Computed values

## Ag5InSn in P4/mmm, substitutional Sb impurity at the Sn site, 1 of 4 replaced
DFT (r2SCAN) results
N(E) within ~0.4 eV of EF: 0.332 states/eV per atom

## YRhPtSi2 in I-4m2, neutral antisite Si on the Rh sublattice, supercell size: 25 atoms
DFT-PBEsol results
N(E) within ~0.4 eV of EF: 0.447 states/eV per atom

## NbTe5 in Cmcm, neutral Te vacancy (6-fold site), supercell size: 36 atoms
r2SCAN+rVV10 results
N(E) within ~0.4 eV of EF: 0.375 states/eV per atom

## Nb2Au12ZnNi in I4/mmm
DFT (LDA) results
N(E) within ~0.4 eV of EF: 0.981 states/eV per atom

## Sc5As2Se2 in Cmce
r2SCAN+SOC results
N(E) within ~0.4 eV of EF: 0.753 states/eV per atom

## Fe2IrCo5 in I4/mmm, neutral Fe vacancy, supercell size: 32 atoms
DFT (r2SCAN) results
N(E) within ~0.4 eV of EF: 0.694 states/eV per atom
spin polarization ratio near the Fermi energy: -64.96 %
net spin magnetization integrated over the cell: 61.88 μ_B
maximum local spin moment: 3.031 μ_B

## D011 nickel trialuminide
BEEF-vdW results
N(E) within ~0.4 eV of EF: 0.286 states/eV per atom

## ZrPt5As in P4/mmm
DFT-PBEsol results
N(E) within ~0.4 eV of EF: 0.427 states/eV per atom